First-principles data

Mo (space group Im-3m), In on Mo's site at the 1/2⟨111⟩ edge dislocation, Burgers vector 1/2⟨111⟩, line along ⟨112⟩, glide plane (110), one defect per 7.7 Å of line; PBEsol; In nearest-neighbour distance in bulk: 2.79 Å; net charge on the indium atom from Löwdin population analysis, in the bulk: -0.79 e
wurtzite Al0.75Sc0.25N with In on 4.17% of the cation sites, stress-free, one quasi-random Al34Sc12In2N48 cell, single domain; r2SCAN (remark: not checked against measurements); C11: 322 GPa; C12: 142 GPa; C13: 125 GPa; C33: 255 GPa; C44: 101 GPa
*SiI3OH → *SiI2OH + *I on t-WSi2(112) (tetragonal phase, Si-terminated); harmonic transition-state theory on RPBE//rev-vdW-DF2 (remark: the reactant is unbound in this method, so this means little); log10 of the forward rate constant in s⁻¹ at 200 °C: 11.3; log10 of the forward rate constant in s⁻¹ at 300 °C: 11.6; log10 of the forward rate constant in s⁻¹ at 400 °C: 11.8
substitutional Al on the Ni site at the Σ7(321)[-111] symmetric tilt grain boundary in CsCl-type NiAl, GB solute coverage = 3.26 atoms nm⁻²; r²SCAN + Landauer transport (remark: this method missed its lab check on pure metals' clean boundaries; the solute changed the boundary's structure; may not be converged); excess specific resistance relative to the clean boundary: -0.007 fΩ m²; AR: 0.733 fΩ m²; 1 − T̄ (T̄ = mean electron transmission probability): 43.4 %; Landauer conductance per unit area: 0.5924 ×10¹⁵ S/m²
polar dissociation of an isolated Mg(SH)2 molecule to Mg(SH)⁺ and SH⁻ by electron impact; B2GP-PLYP-D3(BJ)//ωB97X-D3(BJ) (remark: not checked against measurements); E_th (thermochemical, 0 K): 8.59 eV
amorphous phase of In-Ga-Zn-O with 2:1:2 cation stoichiometry, O atom (bonded to 3 In and 1 Zn; 3.11 Å from the defect) at an O vacancy (charge 0; the missing O was bonded to 3 In; nearest metals In at 1.8 Å, In at 1.9 Å, In at 2.5 Å, In at 3.2 Å and Zn at 3.5 Å); r2SCAN (remark: not checked against measurements; a learned potential made the glass; with the core hole its sign may differ); O 1s binding energy shift without final-state effects, relative to the O average in the defect-free film: -0.02 eV; ΔE_B(O 1s, initial state) with respect to the same site in the defect-free cell: -0.14 eV
the reaction SiHN(C(CH3)(NCH3))(CH3)* → Me-amd* + SiH* on Ni/Si-terminated NiSi(111), Me-amd: N,N'-dimethylacetamidinate; harmonic transition-state theory on RPBE//rev-vdW-DF2 (remark: the saddle has no imaginary mode on a rigid slab); base-10 logarithm of the per-site reverse rate constant in s⁻¹ at 300 °C and unit coverages: 2.8
layered hexagonal (held flat) AlN with Sc on 50% of the cation sites, clamped to the wurtzite phase's (0001) plane at -1% biaxial strain, one quasi-random Al24Sc24N48 cell; r2SCAN (remark: the same calculation in HSE06 missed its lab check); computed bandgap energy (counting any defect levels): 1.30 eV
transition state of the gas-phase reaction Ru(tmm)(CO)2 + Si(NH2)(OSiH3)3 → RuH(NHSi(OSiH3)3)(tmm)(CO)2, triplet path; second reactant: a molecular model of an amino group on oxide; surface modeled: silicon oxynitride; tmm: trimethylenemethane; ωB97X-D3(BJ); absolute value of the imaginary frequency: 1118 cm-1; Hirshfeld fragment charge (first reactant): 0.11 e; summed atomic spin populations Σρ_spin of the reactant 1 fragment: 1.50
Zr adatom on a free-standing 1H-MoS2 monolayer with a nearest-neighbour S divacancy in the top layer, adsorption minimum, atom coming from beneath the sheet; r²SCAN+rVV10 (remark: this method missed its lab check); z − z_mid, with z_mid the mid-plane of the sheet: -3.18 Å
a-Ga2O3, O atom (neighbours Ga at 1.82 Å (which has 4 O), Ga at 1.87 Å (5 O), Ga at 1.94 Å (5 O); 3.14 Å from the defect) at an O vacancy (charge +2; the missing O was bonded to 3 Ga; nearest metals Ga at 1.8 Å, Ga at 2.2 Å, Ga at 2.4 Å, Ga at 2.4 Å and Ga at 3.2 Å); LAK on r²SCAN geometries (remark: such values missed their lab check; a learned potential made the glass; includes a lasting rearrangement of the glass; the sign means little, as η is near 1); ¹⁷O quadrupole coupling constant (C_Q): -3.38 MHz; quadrupolar asymmetry: 0.83
gas-phase dissociative ionization e⁻ + IrMe(CO)3 → Ir(CO)3⁺ + CH3 + 2 e⁻; B2GP-PLYP-D3(BJ)//ωB97X-D3(BJ) (remark: not checked against measurements); E_th (thermochemical, 0 K): 10.58 eV
reaction Rh(cod)Cp(g) + 13 NH3(g) → Rh(s) + 13 HCN(g) + 43/2 H2(g), cod: 1,5-cyclooctadiene; rev-vdW-DF2 (remark: this method missed its lab check, putting depositions too far uphill); ΔE_rxn (electronic): 27.81 eV; Gibbs free energy of reaction at 200 °C and 1 bar partial pressure of each gas: 9.46 eV; Gibbs free energy of reaction at 300 °C and 1 bar partial pressure of each gas: 6.68 eV; Gibbs free energy of reaction at 400 °C and 1 bar partial pressure of each gas: 3.83 eV
monoclinic ZrO2, Hg_Zr, total magnetization (μB): 0 for q = 0, 1 for q = -1, metastable minimum for q = -1; r2SCAN (remark: one charge is never the lowest (negative U); the carrier changes its orbital on the way; one vibration describes it poorly; from an extrapolated curve; such barriers missed their lab check, and real ones can be far lower); classical electron-capture energy barrier from the crossing of the configuration-coordinate curves, initial charge 0: 0.03 eV
bare MgO(100) surface, C atom (bonded to 3 H and Al, and to Mg of the surface) of intact adsorbed AlMe3, surface coverage 0.71 nm⁻²; HSE06 ΔSCF on r²SCAN+rVV10 geometries (remark: not checked against measurements); C 1s binding energy shift relative to C bonded to 3 H and Al in gas-phase trimethylaluminum: -1.74 eV
Si1 Zr2 (space group I4/mcm, no. 140), no deviation from stoichiometry; RPBE + transition-state theory with r²SCAN vibrations (remark: the same calculation in r2SCAN missed its lab check on diffusion in compounds; a lower path may exist); Arrhenius activation energy of the basal-plane mass-transport diffusion coefficient of complete formula units (not a tracer coefficient) at 300 °C: 5.07 eV; log10 of the mass-transport (not tracer) diffusion coefficient of whole formula units in cm²/s at 100 °C in the basal plane: -68.4; log10 of the mass-transport (not tracer) diffusion coefficient of whole formula units in cm²/s at 300 °C in the basal plane: -44.5; log10 of the mass-transport (not tracer) diffusion coefficient of whole formula units in cm²/s at 400 °C in the basal plane: -37.9
bare Cu(111), reaction [C6H12S]H* + RuO4 → [C6H12S]ORuO2(OH)* at a full inhibitor layer of hexanethiol (bound by HexSH → C6H13S* + ½ H2; 6.1 per nm²), 1.48 nm² cell, gas at 10 Pa; transition-state theory on rev-vdW-DF2//r²SCAN+rVV10 (remark: not checked against measurements; from a constrained structure, not a true saddle; other bonds change too; the top may be a constrained point on the way into the layer; with estimated vibrations); log10(net TOF / s⁻¹) at 150 °C, without competing reactions: -15.0; log10(net TOF / s⁻¹) at 250 °C, without competing reactions: -12.1; log10(net TOF / s⁻¹) at 350 °C, without competing reactions: -10.0
an O vacancy near the interface of SiO2 on 4H-SiC(11-20), 1.7 Å into the amorphous SiO2 from interface 2, at a site bonded to 2 Si; HSE06 (remark: one site in one model; a metastable level; the defect moves or rebonds away from this site; this method missed its lab check); E_vert(+2 → +1) − E_V in 4H-SiC: 1.90 eV; Franck-Condon shift in the final state of the +2 → +1 charge transition: 0.76 eV; E_vert(+1 → +2) − E_V in 4H-SiC: 0.31 eV; Franck-Condon shift in the final state of the +1 → +2 charge transition: 0.83 eV; ΔQ (+2/+1): 2.0 amu^½ Å
B-Ta2O5, Gd_Ta, Δμ_i = 0 for all elements, relative to the elemental phases; HSE06 (remark: a hybrid suits this metal reservoir poorly; the guest's 4f shell is frozen; not checked against measurements); defect formation energy E^f for a mid-gap Fermi level: 1.76 eV; equilibrium charge state for a mid-gap Fermi level: -2 e; E_f(q = 0, E_F = E_VBM): 4.11 eV; E_f(q = -2, E_F = E_VBM): 6.52 eV
amorphous Ga-Zn oxide (Ga:Zn = 1:1), Zn atom (bonded to 4 O; 3.65 Å from the defect) (the lower in coupling of 2 such) at an O vacancy holding two H (charge +2; as one H on metal and a hydroxyl; the missing O was bonded to 2 Ga and 2 Zn; nearest metals Ga at 1.8 Å, Zn at 2.6 Å, Zn at 2.9 Å, Ga at 3.0 Å and Zn at 3.1 Å); LAK on r²SCAN geometries (remark: such values missed their lab check; a learned potential made the glass); ⁶⁷Zn NQCC (C_Q): -30.0 MHz
amorphous MoO3 with 4.1 OH/nm² (model of the native oxide on Mo), reaction C6H6N* + H2O → aniline + OH* at a full inhibitor layer of aniline (bound by aniline + OH* → C6H6N* + H2O; 2.7 per nm²), in-plane cell area 1.46 nm², pressure of the gas 10 Pa; transition-state theory on rev-vdW-DF2//r²SCAN+rVV10 (remark: r2SCAN+rVV10 missed its lab check on layers' densities and losses; from a constrained structure, not a true saddle; one patch of a glass that a learned potential made; with estimated vibrations); log10(net TOF / s⁻¹) at 150 °C, without competing reactions: 0.4; log10(net TOF / s⁻¹) at 250 °C, without competing reactions: 0.9; log10(net TOF / s⁻¹) at 350 °C, without competing reactions: 1.3; log10(net TOF / s⁻¹) at 450 °C, without competing reactions: 1.6
bare Al(111) surface, surface Al atom (bonded to 9 Al, and to B of the adsorbate; 0.2 Å above the adsorbate-free surface's top heavy atom) beside intact adsorbed BCl3, surface coverage 0.91 nm⁻²; r²SCAN on r²SCAN+rVV10 geometries; net Bader charge of the aluminum atom in the ground state: 0.71 e; Q_Bader of Al (final state, incl. core-hole charge): -0.83 e
polar Pca2₁ Hf0.5Zr0.5O2 with cation-site Gd and anion-site F fractions of 3.12% and 1.56% respectively, zero stress, single Zr16Hf15GdO63F SQS, homogeneous polarization switching via the tetragonal phase; r²SCAN+rVV10 (remark: 4f levels left out); V/N_cation at the transition state: 33.81 Å^3; computed bandgap energy (at the transition state): 4.82 eV
amorphous phase of In-Ga-Zn-O with 1:1:2 cation stoichiometry, O atom (bonded to 2 In and 2 Zn; 2.04 Å from the defect) at an O vacancy holding one H (charge -1; as H on metal; the missing O was bonded to 2 In and 2 Zn; nearest metals In at 1.7 Å, Zn at 1.9 Å, Zn at 2.0 Å, Zn at 2.6 Å and Zn at 3.3 Å); HSE06 on r²SCAN geometries (remark: such values missed their lab check; a learned potential made the glass; it may ionize in a larger cell; metals trap two of the electrons, and in HSE06 such forms are almost never as stable as charge +1; includes a lasting rearrangement of the glass); ¹⁷O quadrupole coupling constant (C_Q): 1.77 MHz
Zr-O scission by HO2⁻(aq) (no O-O scission in the anion, ZrO2 modeled as the cluster Zr(OH)3-OZr(OH)3), pathway with the entering group first bound to the metal, at 1 M etchant with 3 more explicit waters; ωB97M-V/SMD//B3LYP-D4 (remark: this method missed its lab check; the metal has fewer neighbors than in many solids, so may react far more easily than its film; the metal may hold too few waters; ωB97M-V's barriers on metals are below measured ones; forms with a further bridge, which can be much lower, were left out); free energy of activation ΔG_act (25 °C, max. rise from reactants or any prior minimum): 51.6 kJ mol⁻¹; lg(k/s⁻¹) per bond from Eyring theory at 25 °C and c(etchant) = 1 mol/L: 3.8
atomic Cl adsorbed on Ge(111), with one Cl on each top Ge atom, coverage of 0.80 nm⁻²; rev-vdW-DF2//r²SCAN+rVV10 (remark: not checked against measurements; a self-trapped state could be lower; the gap nearly closes, so it's sensitive to the cell and method; a bond of the surface opens); E_ad (negative values indicate attraction to the surface): -1.36 eV; binding energy relative to ½ Cl2 (negative = more stable than ½ Cl2): 0.05 eV
beta-Si3N4, C_N–P_Si pair, charge -1, spin 1/2, on the N site with 3 Si at a mean 1.74 Å, about Cs symmetry, nucleus: Si with 4 N at 1.71 to 1.74 Å, 5.87 Å from the atom with the most spin, mean of 2 alike; HSE06 (remark: this charge is never the stable one); site spin magnetisation (Voronoi-cell integration): 0.006 electrons; atomic s spin population ρ_s (PAW sphere): 0.002 electrons; PAW-sphere p spin population of the atom: 0.002 electrons; d-projected spin magnetization within the atom's PAW sphere: 0.001 electrons
gas-phase ion-pair formation e⁻ + Bi(vinyl)2 → Bi(vinyl)⁺ + C2H3⁻ + e⁻; r²SCAN-D4//ωB97X-D3(BJ) (remark: not checked against measurements); E_th (thermochemical, 0 K): 9.14 eV
(La, Al) co-substituted perovskite SrTiO3 (1 La on Sr sites and 1 Al on Ti sites per 4 formula units), lowest arrangement found, (110) film clamped to the lattice of SrRuO3, space group P1, pseudocubic axes a ≤ b; LDA (remark: the same calculation in r2SCAN+rVV10 missed its lab check; functionals disagree on how polar it is; for one orientation of the dopants; the cell is polar, so this may be a frozen ferroelectric's response; r2SCAN+rVV10 missed a lab check of how strain shifts anatase's soft mode; omits the quantum motion that keeps real SrTiO3 non-polar); soft phonon frequency for polarization along a: 88 cm-1; soft-mode wavenumber along b: 88 cm-1; soft phonon frequency for polarization along c: 153 cm-1; soft-mode fraction of the ionic dielectric tensor component ε_ion,aa: 0.29; soft-mode share of the b-axis lattice permittivity: 0.13; proportion of the ionic dielectric response along c arising from the soft phonon: 0.11
Ru(0001) with a quarter monolayer of atomic oxygen adsorbed at hcp hollows in a (2×2) arrangement, Cr atom (in C5CrO5; bonded to 5 C, and to 3 Ru of the surface) of reacted Cr(CO)6 (split into C5CrO5 (on Ru) and CO (on Ru)), surface coverage 0.99 nm⁻²; RPBE ΔSCF on r²SCAN+rVV10 geometries (remark: its lab check passed, but had no case like this; its calibration, in a metal, may not carry over; other products may be lower; less sure for a transition metal in a compound); binding energy E_b of the chromium 2p3/2 level with respect to the Fermi energy after calibration to one experimental line: 574.11 eV
EI fragmentation AlCl(NH3) + e⁻ → [NH3]⁺ + AlCl + 2e⁻ (gas phase); r²SCAN-D4//ωB97X-D3(BJ) (remark: not checked against measurements); E_th (thermochemical, 0 K): 10.44 eV
a-InGaZnO4, Ga atom (with a share of the trapped electrons; neighbours O at 1.89, 1.96 and 1.96 Å; nearest metal Ga at 2.51 Å; 1.84 Å from the defect) at an O vacancy (charge 0; the missing O was bonded to 1 In and 2 Ga; nearest metals Ga at 1.6 Å, Ga at 1.8 Å, In at 2.3 Å, Zn at 2.9 Å and Zn at 3.0 Å); LAK ΔSCF on r²SCAN geometries (remark: not checked against measurements; a learned potential made the glass); E_B(Ga 2p) − ⟨E_B(Ga 2p, defect-free film)⟩: -0.25 eV